First-principles data

Calculations on MgCd3Te4 (P-4m2) with r²SCAN+rVV10 yield a volume of 34 Å^3/atom.